(BF3)(PF3) in P212121 by r²SCAN+rVV10 → volume 14.1 Å³/atom
Na3Li2Fe3Zr2Ti2O15 in P321 by hybrid DFT (HSE06) → largest atomic moment 3.80 μB, magnetisation 0.00 T, lead of parallel spins over the best other order -231 meV per magnetic atom
scheelite-type ScVO4 in I41/a, (001) surface by DFT (r2SCAN) → ionization energy 8.12 eV
CoO in No. 12, transition: Curie by r²SCAN linear response → mean-field Curie temperature by linear response 431 K, magnon bandwidth by linear response 112 meV
Zr₂CoN in No. 63 by DFT (r2SCAN) → net magnetic moment 0.00 μB/atom
BeMnO₂ in No. 152 by r²SCAN+U → density 4.27 g/cm³, energy above competing phases 114 meV/atom
RbLi(NO₃)₂ in No. 4 by G₀W₀@r²SCAN → least direct gap by G0W0 from r2SCAN 7.96 eV, excess of the least direct gap over the band gap by G0W0 from r2SCAN 0.05 eV
Sr₂RuO₅ in No. 62 by DFT (r2SCAN) → calculated band gap 0.26 eV
MgGe(BO₃)₂ in No. 148 by DFT (r2SCAN) → shear modulus 107 GPa, Young's modulus 265 GPa
CrNbO5 in P-1 by r²SCAN+U+rVV10 → density 4.21 g/cm³, energy above competing phases 96 meV/atom
cubic perovskite BaCrO₃ in No. 221 by DFT (r2SCAN) → density 6.58 g/cm³, energy above competing phases 117 meV/atom, cohesive energy 5.39 eV/atom, states at Fermi level 0.54 per eV per atom
NiCo₂SnO₆ in No. 146 by r²SCAN+U+rVV10 → calculated least direct gap 2.30 eV